Simulation summary

According to WC, LaCuGe [P-6m2] (-0.75% biaxial strain in the (0001) plane) has a lowest q = 0 optical phonon frequency ν_opt (minus sign if imaginary) of 82.04 cm-1. At the PET-OMat-S (machine-learned potential) level, CuAuInSn2 [P3m1] shows a modulus of rigidity (Hill average) of 6.26 GPa, a Young's modulus (Voigt–Reuss–Hill average) of 17.97 GPa, a single-crystal elastic constant C11 of 52.07 GPa, a single-crystal elastic constant C12 of 41.10 GPa, a single-crystal elastic constant C13 of 42.51 GPa and a single-crystal elastic constant C33 of 52.31 GPa. According to hybrid DFT (HSE06), Sc2Ti2BiSb [Cmmm, orthorhombic] has a near-Fermi-level density of states (DOS, window half-width ≈ 0.4 eV) of 0.852 states/eV per atom. According to EAM (force field), Co6PtNi5 [Immm, orthorhombic] has a lowest q = 0 optical phonon frequency ν_opt (minus sign if imaginary) of 94.53 cm-1.